[GGA-PBEsol] La3Au3SbP2H3 (R3): cell volume per atom = 18.1 Å3/atom